compound; case; theory; remark; result
α-cristobalite SiO2(101) with 4.9 single Si-OH groups per nm²; reaction O-H* + VO(OiPr)3 → O-V(OH)(OiPr)3* (addition across a double bond), in-plane supercell area 1.63 nm²; HSE06-D3(BJ)//r2SCAN+rVV10; not checked against measurements; "activation energy with respect to the adsorbed reactant 1.27 eV; saddle-point energy relative to the separated reactants -0.13 eV; activation energy of the reverse reaction 0.43 eV; overall energy barrier (largest rise from any state to a later one) 1.27 eV"
orthorhombic Hf0.5Zr0.5O2(100) on amorphous SiO2; "Hf atom (bonded to 6 O at 1.93 to 2.57 Å; 4.6 Å from the defect's centre; 1.4 Å into the orthorhombic Hf0.5Zr0.5O2 from the interface) at an O vacancy with added H (charge +3; 1.4 Å into the amorphous SiO2 from the interface) in a stack"; HSE06 ΔSCF; "atoms' shifts narrowly missed their lab check; one small model of the interface; the alloy is an ordered stand-in; includes a wider rearrangement of the stack; atoms move off their sites; the passivant doesn't stay bonded at the defect; the frozen core made Hf's shifts 21% too large in test molecules"; hafnium 4f binding-energy shift relative to the mean line inside defect-free orthorhombic Hf0.5Zr0.5O2 0.38 eV